RbKW<sub>2</sub>O<sub>6</sub> (Fm-3m)
functional: LDA (VWN)
remark: doubtful: it includes the strain energy of another functional's geometry
energy of mixing ΔE<sub>mix</sub> (reference states: KWO<sub>3</sub> and RbWO<sub>3</sub>, both in space group Pm-3m): 2.055 meV atom⁻¹